Computed values

Q: What does DFT-HSE06 give for the (100) tetragonal AlPd2ScSr surface (I-4m2) (d_slab = 6.4 Å)?
A: The near-Fermi-level density of states (DOS, window half-width ≈ 0.2 eV) is 0.523 states/eV per atom.